First-principles data

1. Ga3Al5P8 [R3m], Pb substituting for Ga (site 1 of 3), 1 in 9: DFT-r2SCAN (remark: doubtful) total spin magnetic moment of the cell 0.250 μ_B, largest on-site spin moment 0.030 μ_B